DFT results

We ran r²SCAN on BrIn [Cmcm] and found that its me* is 0.25 m0.

When CaSnSe2 [R-3m] is calculated with r²SCAN, the ε(0) is 52.2.